{"formula": "Ni/Si-terminated NiSi(111) with one Ni atom 1.7 Å below the surface replaced by Pt", "case": "indexed with b < a < c", "xc": "rev-vdW-DF2", "height h of Pt above the top atoms of the bare surface [angstrom]": -1.61, "distance of Pt from the ideal lattice position [angstrom]": 0.08, "shortest Pt–Si distance [angstrom]": 2.37, "shortest Pt–Ni distance [angstrom]": 2.68, "Bader charge on Pt [e]": -1.42, "largest host-lattice atomic displacement u_max [angstrom]": 0.19}